Calculated properties

Within CCSD(T)//ωB97X-D3(BJ), the gas-phase ion-pair formation e⁻ + PH2(tBu) → PH(tBu)⁺ (rearranged) + H⁻ + e⁻ (remark: not checked against measurements) is found to have a 0 K thermochemical threshold energy of 9.49 eV.

Within HSE06 on r2SCAN+rVV10 geometries, HfO2:Ti (6.25 cat%) in the monoclinic P21/c phase (in-plane lattice fixed to the polar phase's (001) plane at -1% biaxial strain, most stable orientation of this phase, one Hf30Ti2O64 special quasirandom structure) (remark: not checked against measurements) is found to have a ΔE relative to the polar Pca2_1 film of -61.0 meV per formula unit.

Within TASK on r2SCAN geometries, silicon (space group Fd-3m) substitutionally doped with arsenic to 7.7×10²⁰ atoms/cm³ (1.56 atomic percent) (without spin-orbit coupling, periodic arrangement of neutral dopant atoms, undoped bulk r2SCAN cell dimensions) (remark: the same calculation in HSE06 missed its lab check) is found to have an optical mass m_opt of the unperturbed host bands filled to the same electron concentration of 0.349 mₑ and an unscreened plasma energy of the undoped host in the rigid-band approximation at the same electron concentration of 1.75 eV.

P42/nmc tetragonal Hf0.5Zr0.5O2, Mg on 3.12% of cation sites, compensating O vacancies on 1.56% of O sites (in-plane lattice fixed to the polar phase's (111) plane at +1% biaxial strain, most stable orientation of this phase, one Zr16Hf15MgO63 special quasirandom structure) was studied in HSE06 on r2SCAN+rVV10 geometries (remark: not checked against measurements; the tetragonal cell is distorted, and is tetragonal only on average), where its shift of the highest occupied level from its position in the polar Pca2_1 film, using anion alignment equals -0.11 eV and its conduction band minimum relative to that of the polar Pca21 film (aligned at the anions) equals 0.41 eV.